Simulation summary

formula & case & theory & remark & ZPE-uncorrected reaction energy (electronic energies only) [eV] & free energy change of the reaction at 200 °C, 1 bar of each gas [eV] & free energy change of the reaction at 300 °C, 1 bar of each gas [eV] & free energy change of the reaction at 400 °C, 1 bar of each gas [eV] \\
\hline
reaction 5 Mo((CH3)3CN)2(N(CH3)2)2(g) + 3/2 Si2Cl6(g) → Mo5Si3(s) + 10 CH3C(CH2)CH3(g) + 10 CH3NCH2(g) + 11/2 H2(g) + 5 N2(g) + 9 HCl(g) & - & RPBE//rev-vdW-DF2 & this method missed its lab check, putting depositions too far uphill & 16.00 & -11.16 & -16.02 & -20.89 \\
reaction Ir(hfac)(CO)2(g) + 3/4 AlH3(N(CH3)3)(g) → Ir(s) + 3/4 AlH2(hfac)(g) + 1/2 CF3CHO(g) + 3/4 N(CH3)3(g) + 1/8 C2H4(g) + 2 CO(g) & hfac: hexafluoroacetylacetonate & rev-vdW-DF2 & this method missed its lab check, putting depositions too far uphill & 0.63 & -1.27 & -1.64 & -2.00 \\